Computed values

hafnium selenide Hf₃Se₂ in I4/mmm by optB86b-vdW → magnetic moment per atom 0.00 μB per atom
Y₃N₂F₂ in R-3m by r²SCAN+rVV10 → K0 134 GPa
intermetallic La₄MgNi in F-43m by r2SCAN → K0 39 GPa
PdV2O6 in Pbam, no spin by r²SCAN+U+rVV10 → theoretical electronic band gap 1.06 eV